Compound & Space group & System & Theory & Remark & Result & experiment \\
\hline
TaW3S5Se3 & Cm & - & LDA & - & density of states within about 0.4 eV of the Fermi level 0.277 states/eV per atom & - \\
YBaP$_2$O$_8$ & #164 & Cl$_\text{O}$ (1-fold site), sublattice concentration 1/24 & r2SCAN & - & density of states within about 0.4 eV of the Fermi level 0.664 states/eV per atom & - \\
Al$_2$Co$_2$Si & #164 & - & PBEsol & - & density of states within about 0.4 eV of the Fermi level 0.581 states/eV per atom & - \\
U3Bi4 & I-43d & - & HSE06 & - & density of states within about 0.4 eV of the Fermi level 0.608 states/eV per atom; spin polarisation near the Fermi level 26.75 %; largest spin moment on one atom 2.468 μB & ordered moment = 1.96 μB (Th3P4 type, for U, U1-4 sites, net moment along [001]) \\
Ni$_2$Zr$_3$Si$_4$ & #12 & Va$_\text{Si}^{0}$ (4-fold site), periodic cell with 27 atoms & PBEsol & - & density of states within about 0.4 eV of the Fermi level 0.491 states/eV per atom & - \\
Co$_2$Y$_5$Si & #69 & Fe$_\text{Co}$ (site 1 of 2), sublattice concentration 1/8 & PBEsol & - & density of states within about 0.4 eV of the Fermi level 1.018 states/eV per atom; spin polarisation near the Fermi level -0.62 %; net spin moment of the cell 0.630 μB; largest spin moment on one atom 0.850 μB & - \\
NiCo$_5$Mn$_4$ & #123 & Ni$_\text{Mn}^{0}$ (14-fold site), periodic cell with 40 atoms & r2SCAN & - & density of states within about 0.4 eV of the Fermi level 0.843 states/eV per atom; spin polarisation near the Fermi level -0.12 %; net spin moment of the cell 80.74 μB; largest spin moment on one atom 3.321 μB & - \\
Ca2AgZn4Ge3 & P-4m2 & neutral Ge vacancy (5-fold site), 30-atom cell & LDA & - & density of states within about 0.4 eV of the Fermi level 0.271 states/eV per atom & - \\
Ga$_2$PtIrLa & #67 & - & HSE06 & - & density of states within about 0.4 eV of the Fermi level 0.395 states/eV per atom & - \\
SbTe$_5$ & #10 & - & rVV10 & - & density of states within about 0.4 eV of the Fermi level 0.452 states/eV per atom & - \\
Sn$_3$Co$_2$RuSc$_3$ & #189 & As$_\text{Sn}$, sublattice concentration 1/9 & PBEsol & - & density of states within about 0.4 eV of the Fermi level 0.729 states/eV per atom; spin polarisation near the Fermi level -7.75 %; net spin moment of the cell 0.739 μB; largest spin moment on one atom 0.238 μB & - \\
ordered Hf$_{0.5}$Zr$_{1.5}$C & #164 & N$_\text{C}$ (next to 6 Zr), sublattice concentration 1/12 & PBEsol & doubtful: the average over energy may be far from the value at the Fermi level itself, and can even change the other way & density of states within about 0.4 eV of the Fermi level 0.800 states/eV per atom & - \\
Nb$_5$ZrC$_5$ & #2 & - & r2SCAN & - & density of states within about 0.4 eV of the Fermi level 0.358 states/eV per atom & - \\
Al$_4$NiCo$_3$ & #123 & Cu$_\text{Co}$ (site 2 of 2), sublattice concentration 1/12 & r2SCAN & - & density of states within about 0.4 eV of the Fermi level 0.358 states/eV per atom; spin polarisation near the Fermi level 10.45 %; largest spin moment on one atom 0.903 μB & - \\
Ni$_2$FeGeO$_6$ & #146 & - & r2SCAN+rVV10 & - & density of states within about 0.4 eV of the Fermi level 0.241 states/eV per atom; spin polarisation near the Fermi level 98.70 %; largest spin moment on one atom 3.985 μB & - \\
Mo$_4$Ti$_4$C$_3$N$_5$ & #156 & - & r2SCAN & - & density of states within about 0.4 eV of the Fermi level 0.490 states/eV per atom & - \\
Nb2PdS4 & P-1 & - & r2SCAN & - & density of states within about 0.4 eV of the Fermi level 0.491 states/eV per atom & - \\
In$_4$Ba$_9$N & #2 & Zn$_\text{In}$, sublattice concentration 1/8 & r2SCAN+D4 & - & density of states within about 0.4 eV of the Fermi level 0.944 states/eV per atom & - \\
Al$_2$Rh$_2$Ge & #164 & - & PBEsol & - & density of states within about 0.4 eV of the Fermi level 0.410 states/eV per atom & - \\
molybdenum mononitride & #194 & Au$_\text{Mo}$ (site 2 of 2), sublattice concentration 1/16 & N12 & - & density of states within about 0.4 eV of the Fermi level 0.462 states/eV per atom & - \\
BiSn$_3$Ni$_{12}$ & #123 & Zn$_\text{Ni}$ (site 3 of 5), with 8.33% zinc & LDA & - & density of states within about 0.4 eV of the Fermi level 0.675 states/eV per atom & - \\
Ga$_4$CoRuSc$_3$ & #143 & Cd$_\text{Ga}$ (4-fold site), sublattice concentration 1/12 & r2SCAN+rVV10 & - & density of states within about 0.4 eV of the Fermi level 0.534 states/eV per atom & - \\
AgS$_2$ & #205 & - & r2SCAN+D4 & - & density of states within about 0.4 eV of the Fermi level 0.430 states/eV per atom & - \\
Ni$_5$PtPdCo$_2$ & #8 & - & PBEsol & - & density of states within about 0.4 eV of the Fermi level 1.288 states/eV per atom; spin polarisation near the Fermi level -63.71 %; shear modulus (Hill average) 103.1 GPa; Young's modulus (Hill average) 269.1 GPa; highest zone-centre vibration of the computed cell 267.5 cm⁻¹; largest spin moment on one atom 1.858 μB & - \\
In$_2$Au$_8$Ge & #71 & - & TM & - & density of states within about 0.4 eV of the Fermi level 0.329 states/eV per atom & - \\
GaZn$_2$Rh & #123 & Va$_\text{Zn}^{0}$, periodic cell with 32 atoms & r2SCAN & - & density of states within about 0.4 eV of the Fermi level 0.376 states/eV per atom & - \\
SnCo$_2$Mn & #123 & Co$_\text{Mn}^{0}$, periodic cell with 32 atoms & r2SCAN & - & density of states within about 0.4 eV of the Fermi level 0.617 states/eV per atom; spin polarisation near the Fermi level -13.16 %; net spin moment of the cell 42.2 μB; largest spin moment on one atom 3.562 μB & - \\
YbCuAl2 & C2/m & - & TM & - & density of states within about 0.4 eV of the Fermi level 0.409 states/eV per atom & - \\
Ga$_2$Ag$_2$Ca & #129 & N$_\text{i}^{0}$, periodic cell with 30 atoms & HISS & - & density of states within about 0.4 eV of the Fermi level 0.315 states/eV per atom & - \\
4Hb-tantalum(IV) selenide & #194 & Ge$_\text{Se}$ (site 1 of 2), sublattice concentration 1/24 & SCAN+rVV10 & - & density of states within about 0.4 eV of the Fermi level 0.521 states/eV per atom & - \\
DyY2PdIn5 & Amm2 & - & PBEsol & - & density of states within about 0.4 eV of the Fermi level 0.872 states/eV per atom; spin polarisation near the Fermi level -60.01 %; largest spin moment on one atom 4.582 μB; energy of mixing from Y3PdIn5 and Dy3PdIn5 in the P-62m structure -0.302 meV/atom & - \\
Ti3Mn8Ga & P3m1 & V substituting for Ti (next to 1 Ga, 12 Mn and 3 Ti), 1 in 9 & HSE06 & doubtful: the cells may differ in a second way, such as a distortion that only some of them made, so their differences needn't come from the stated change & density of states within about 0.4 eV of the Fermi level 0.531 states/eV per atom & - \\